Simulation summary

GGA-PBEsol run on Ba₂ScO₃F (P4/nmm, no. 129) finished: C13 = 61.29 GPa, C33 = 135.9 GPa, C44 = 33.37 GPa, Voigt-Reuss-Hill Poisson ratio ν_VRH = 0.299, aggregate compressional wave velocity V_P = 5.173 km s⁻¹, shear sound speed (polycrystalline) = 2.770 km s⁻¹
GGA-PBEsol run on PbSc₂SnO₆ (R3, no. 146) finished: C13 = 93.92 GPa, C33 = 195.6 GPa, C44 = 55.26 GPa, Voigt-Reuss-Hill Poisson ratio ν_VRH = 0.322, aggregate compressional wave velocity V_P = 5.854 km s⁻¹, shear sound speed (polycrystalline) = 3.002 km s⁻¹
GGA-PBEsol run on Y₂RuCo₃ (R-3m, no. 166) finished: C13 = 115.0 GPa, C33 = 195.3 GPa, C44 = 43.81 GPa, largest on-site spin moment = 0.765 μ_B, Voigt-Reuss-Hill Poisson ratio ν_VRH = 0.365, aggregate compressional wave velocity V_P = 4.850 km s⁻¹
GGA-PBEsol run on AlCoF6 (R-3) finished: C13 = 26.97 GPa, C33 = 129.8 GPa, C44 = 61.24 GPa, largest on-site spin moment = 3.105 μ_B, Voigt-Reuss-Hill Poisson ratio ν_VRH = 0.028, aggregate compressional wave velocity V_P = 5.106 km s⁻¹
GGA-PBEsol run on CsAgH₃ (I4/mmm, no. 139) finished: C13 = 13.74 GPa, C33 = 22.39 GPa, C44 = 12.52 GPa, Voigt-Reuss-Hill Poisson ratio ν_VRH = 0.298, aggregate compressional wave velocity V_P = 2.177 km s⁻¹, shear sound speed (polycrystalline) = 1.167 km s⁻¹
GGA-PBEsol run on BaBeSbH (P3m1, no. 156) finished: C13 = 27.61 GPa, C33 = 77.42 GPa, C44 = 42.41 GPa, Voigt-Reuss-Hill Poisson ratio ν_VRH = 0.191, aggregate compressional wave velocity V_P = 4.339 km s⁻¹, shear sound speed (polycrystalline) = 2.682 km s⁻¹
HSE run on MoMnAl (I4mm, no. 107) finished: C13 = 150.4 GPa, C33 = 312.4 GPa, C44 = 123.1 GPa, Voigt-Reuss-Hill Poisson ratio ν_VRH = 0.253, aggregate compressional wave velocity V_P = 7.141 km s⁻¹, shear sound speed (polycrystalline) = 4.104 km s⁻¹
GGA-PBEsol run on SrCaS₂ (R-3m, no. 166) finished: C13 = 37.46 GPa, C33 = 97.44 GPa, C44 = 46.14 GPa, Voigt-Reuss-Hill Poisson ratio ν_VRH = 0.230, aggregate compressional wave velocity V_P = 5.735 km s⁻¹, shear sound speed (polycrystalline) = 3.396 km s⁻¹
GGA-PBEsol run on RbBiTe₂ (R-3m, no. 166) finished: C13 = 19.05 GPa, C33 = 43.93 GPa, C44 = 18.42 GPa, Voigt-Reuss-Hill Poisson ratio ν_VRH = 0.268, aggregate compressional wave velocity V_P = 2.804 km s⁻¹, shear sound speed (polycrystalline) = 1.578 km s⁻¹
GGA-PBEsol run on ZrPt2Zn (P4/mmm) finished: C13 = 156.4 GPa, C33 = 296.8 GPa, C44 = 43.00 GPa, Voigt-Reuss-Hill Poisson ratio ν_VRH = 0.372, aggregate compressional wave velocity V_P = 4.325 km s⁻¹, shear sound speed (polycrystalline) = 1.952 km s⁻¹
GGA-PBEsol run on MgCdZn4S6 (P3m1) finished: C13 = 45.73 GPa, C33 = 131.6 GPa, C44 = 21.27 GPa, Voigt-Reuss-Hill Poisson ratio ν_VRH = 0.334, aggregate compressional wave velocity V_P = 5.153 km s⁻¹, shear sound speed (polycrystalline) = 2.574 km s⁻¹
PBEsol+D3(BJ) run on CsLi₂Sb (R-3m, no. 166) finished: C13 = 2.52 GPa, C33 = 34.55 GPa, C44 = 7.99 GPa, Voigt-Reuss-Hill Poisson ratio ν_VRH = 0.179, aggregate compressional wave velocity V_P = 3.233 km s⁻¹, shear sound speed (polycrystalline) = 2.022 km s⁻¹